First-principles data

Task: estimate the r²SCAN result for Mo1 Ni1 Pt1 W1 in Pmmm, #47.
Answer: mass density 15.63 g cm⁻³, mean nearest-neighbor separation 2.646 Å, unit cell dimension a 3.728 Å, unit-cell parameter b 3.758 Å, lattice parameter c 4.046 Å and average W-site bond length (12 nearest neighbors) 2.719 Å